compound; symmetry; case; method; remark; result
Ga1 In1 O4 Zn1; No. 160; substitutional boron impurity at the gallium site (BGa), ordered cell, neutral defect density 1e20 cm⁻³; PBEsol (partly with r2SCAN force constants) + T-matrix and Boltzmann transport; "the same calculation in r2SCAN missed its lab check; the real, disordered material conducts heat much less well"; "mean phonon-defect scattering rate at 1 THz (force-constant perturbation only) 0.31 ns⁻¹; mean phonon-defect scattering rate at 1.5 THz (force-constant perturbation only) 2.2 ns⁻¹"
4H-SiC; -; substitutional copper impurity at the silicon site (CuSi), polytype 4H, h site of the Si sublattice, defect charge -2, spin moment 1 μ_B, 1×10²⁰ defects per cm³, excluding scattering by free carriers; PBEsol (partly with r2SCAN force constants) + T-matrix and Boltzmann transport; "the same calculation in r2SCAN missed its lab check on dopants that give free carriers; the defect's scattering is probably a little low; leaves out scattering by the defect's spin or reorientation; rough, as its electronic state depends on the k-points; sensitive to a small gap between the defect's levels"; "mean phonon-defect scattering rate at 2 THz (force-constant perturbation only) 1.3 ns⁻¹; mean phonon-defect scattering rate at 3 THz (force-constant perturbation only) 8.2 ns⁻¹; mean phonon-defect scattering rate at 4 THz (force-constant perturbation only) 37 ns⁻¹; mean phonon-defect scattering rate at 6 THz (force-constant perturbation only) 210 ns⁻¹; mean phonon-defect scattering rate at 8 THz (force-constant perturbation only) 160 ns⁻¹; mean phonon-defect scattering rate at 12 THz (force-constant perturbation only) 110 ns⁻¹"